Computed values

DFT-HSE06 gives RbAgI2 (I-4m2) an a of 4.578 angstrom and a lattice constant c of 15.33 angstrom.